amorphous SiO2 with 4.1 OH per 100 Å² of surface, reaction Ru(tmm)(CO)3 → Ru(tmm)(CO)2* + CO (Ru(tmm)(CO)3 = tricarbonyl(trimethylenemethane)ruthenium) at a full inhibitor layer of benzotriazole (bound by benzotriazole + OH* → C6H4N3* + H2O; 2.1 per nm²), lateral cell area 1.45 nm², under 10 Pa of gas; transition-state theory on rev-vdW-DF2//r2SCAN+rVV10 (remark: not checked against measurements; an unconfirmed saddle; one patch of a glass that a learned potential made; the slab has a lower form; with estimated vibrations); log₁₀ of the net reaction rate per surface site (s⁻¹) at 150 °C, side reactions ignored: -20.5; log₁₀ of the net reaction rate per surface site (s⁻¹) at 250 °C, side reactions ignored: -16.9; log₁₀ of the net reaction rate per surface site (s⁻¹) at 350 °C, side reactions ignored: -14.5